As₂S₅ (Fdd2), (100) surface, S (out of AsS) termination above As (out of AsS) and S by r2SCAN+rVV10 => surface energy per unit area 0.4 J m-2
Cs (Fm-3m), (100) surface, ending in Cs over Cs by r2SCAN => surface energy per unit area 0.1 J m-2
NdZn₂ (Imma), (110) surface, Zn termination above Nd by r2SCAN => surface energy per unit area 1.2 J m-2
Ca₂Pt₆B (Fm3̄m), (110) surface, 2 Pt termination above Ca₂Pt₂B by r2SCAN => surface energy per unit area 1.6 J m-2